Simulation summary

Bi2 Pb2 S1 Se2 Te2 (No. 164) by HSE06+D3 -> calculated bandgap energy 0.49 eV
Li1 Ni12 O13 (No. 148) by r2SCAN -> calculated bandgap energy 0.00 eV
O'3-sodium nickel dioxide (No. 12) by r2SCAN -> calculated bandgap energy 0.21 eV
Hf4 Mo4 Os1 Ta3 (No. 160) by r2SCAN -> calculated bandgap energy 0.00 eV
Na1 Si2 (No. 213) by r2SCAN -> calculated bandgap energy 0.00 eV
Pt1 Sn1 Zr1 (No. 216) by PBEsol -> calculated bandgap energy 1.00 eV
Co1 Na2 O8 Rb1 V2 (No. 164) by HSE06 -> calculated bandgap energy 3.93 eV
Cs2 Li1 O4 Ta1 (No. 223) by PBE0 -> calculated bandgap energy 4.30 eV
Ba1 Cu4 Pr3 (No. 166) by r2SCAN+rVV10 (remark: 4f levels left out) -> calculated bandgap energy 0.00 eV
BP4O7N3 (Cc) by GW (G0W0 from r2SCAN) -> calculated bandgap energy 8.82 eV
MoRu3B8 (Pmm2) by r2SCAN -> calculated bandgap energy 0.00 eV
As2 Hg1 (No. 96) by r2SCAN -> calculated bandgap energy 0.60 eV